acid ionization [Ge(C3H2O4)2(H2O)2](aq) ⇌ H⁺(aq) + [Ge(C3H2O4)2(OH)(H2O)]⁻(aq), ligand, in any protonation state: malonate | ωB97M-V/SMD//B3LYP-D4 with 12 explicit outer waters (remark: this method missed its lab check; the method's mean absolute error on like measurements is 1.6 log units) | pKa at 25 °C 0.1 | standard Gibbs energy of reaction at 25 °C 0.5 kJ/mol
the aqueous equilibrium [Sc(NO3)(H2O)5]²⁺ ⇌ [Sc(NO3)(OH)(H2O)4]⁺ + H⁺, ligand, in any protonation state: nitrate | ωB97M-V/SMD//B3LYP-D4 with 12 explicit outer waters (remark: this method missed its lab check; the method's mean absolute error on like measurements is 1.6 log units; a species may have a lower form) | pKa at 25 °C 5.2 | standard Gibbs energy of reaction at 25 °C 29.9 kJ/mol
formation of [WOF(OH)3]⁻ from aqueous [WOF(OH)2(H2O)2] with release of H2O and H⁺ | PBE0-D3(BJ)/SMD//B3LYP-D4 with 12 explicit outer waters (remark: the same calculation in ωB97M-V/SMD missed its lab check; the method's mean absolute error on like measurements is 2.2 log units) | pKa at 25 °C 3.8
acid dissociation [Bi(C6H6O7)(H2O)5]⁺(aq) ⇌ [Bi(C6H5O7)(H2O)4](aq) + H2O + H⁺(aq), ligand, in any protonation state: citrate | ωB97M-V/SMD//B3LYP-D4 with no outer waters and a literature proton hydration energy (remark: this method missed its lab check; the method's mean absolute error on like measurements is 4.1 log units) | pKa at 25 °C -4.3 | standard Gibbs energy of reaction at 25 °C -24.7 kJ/mol